Calculated properties

Task: estimate the HSE03 result for tetragonal CuAu5Ga2 (#139) (remark: doubtful: the cell and its end members may not have kept one structure).
Answer: mixing energy relative to Cu3Ga and Au3Ga in the Pm-3m structure -18.99 meV atom⁻¹